Simulation summary

Crystal & Space group & Case & Theory & Result \\
\hline
TiIrAl & P6$_{3}$/mmc & - & r2SCAN & principal component of the electric field gradient at the iridium site 24.5 ×10²¹ V/m²; η$_{Q}$(Ir) 0.00 \\
TiIrCu & Cmcm & 193Ir Mössbauer spectrum & r2SCAN & Ir quadrupole splitting -2.20 mm/s; principal component of the electric field gradient at the iridium site -13.9 ×10²¹ V/m²; η$_{Q}$(Ir) 0.37 \\